First-principles data

orthorhombic Al2SrTe2Se2 [Cccm, no. 66] by r2SCAN+rVV10 → rms displacement along one axis at 298 K (Sr) 0.144 Å, rms displacement along one axis at 298 K (Al) 0.112 Å, rms displacement along one axis at 298 K (Te) 0.113 Å, rms displacement along one axis at 298 K (Se) 0.118 Å
orthorhombic Ni3B (nickel boride) [Cmcm, no. 63] by r2SCAN meta-GGA → rms displacement along one axis at 298 K (Ni) 0.071 Å, rms displacement along one axis at 298 K (B) 0.087 Å
orthorhombic SiSeS [Cmmm, no. 65] by r2SCAN+rVV10 → rms displacement along one axis at 298 K (Si) 0.129 Å, rms displacement along one axis at 298 K (Se) 0.143 Å, rms displacement along one axis at 298 K (S) 0.143 Å
tetragonal AgAuGa2Te4 (silver gold gallium telluride) [I-4, no. 82] by r2SCAN+rVV10 → rms displacement along one axis at 298 K (Ag) 0.173 Å, rms displacement along one axis at 298 K (Au) 0.199 Å, rms displacement along one axis at 298 K (Ga) 0.122 Å, rms displacement along one axis at 298 K (Te) 0.126 Å
monoclinic Na2Ca3Br8 (sodium calcium bromide) [C2/m, no. 12] by r2SCAN+rVV10 → rms displacement along one axis at 298 K (Na) 0.200 Å, rms displacement along one axis at 298 K (Ca) 0.163 Å, rms displacement along one axis at 298 K (Br) 0.178 Å
tetragonal Ba3SiO5 [I4/mcm, no. 140] by r2SCAN meta-GGA → rms displacement along one axis at 298 K (Ba) 0.093 Å, rms displacement along one axis at 298 K (Si) 0.076 Å, rms displacement along one axis at 298 K (O) 0.118 Å
orthorhombic BaCdS2 (barium cadmium sulfide) [Pnma, no. 62] by r2SCAN+rVV10 → rms displacement along one axis at 298 K (Ba) 0.104 Å, rms displacement along one axis at 298 K (Cd) 0.161 Å, rms displacement along one axis at 298 K (S) 0.111 Å
monoclinic Al4GeO8 [C2/m, no. 12] by r2SCAN meta-GGA → rms displacement along one axis at 298 K (Al) 0.057 Å, rms displacement along one axis at 298 K (Ge) 0.053 Å, rms displacement along one axis at 298 K (O) 0.065 Å
monoclinic LaCo3O6 (lanthanum cobalt oxide) [C2/m, no. 12] by r2SCAN+U → rms displacement along one axis at 298 K (La) 0.076 Å, rms displacement along one axis at 298 K (Co) 0.054 Å, rms displacement along one axis at 298 K (O) 0.067 Å
Ruddlesden-Popper Al2La2SrO7 by r2SCAN meta-GGA → rms displacement along one axis at 298 K (Sr) 0.073 Å, rms displacement along one axis at 298 K (La) 0.061 Å, rms displacement along one axis at 298 K (Al) 0.063 Å, rms displacement along one axis at 298 K (O) 0.077 Å
tetragonal BaPr2CuO5 (barium praseodymium copper oxide) [P4/mbm, no. 127] by r2SCAN meta-GGA → rms displacement along one axis at 298 K (Ba) 0.091 Å, rms displacement along one axis at 298 K (Pr) 0.064 Å, rms displacement along one axis at 298 K (Cu) 0.066 Å, rms displacement along one axis at 298 K (O) 0.092 Å
BaSnV2O8 [P-3] by r2SCAN meta-GGA → rms displacement along one axis at 298 K (Ba) 0.145 Å, rms displacement along one axis at 298 K (Sn) 0.088 Å, rms displacement along one axis at 298 K (V) 0.091 Å, rms displacement along one axis at 298 K (O) 0.130 Å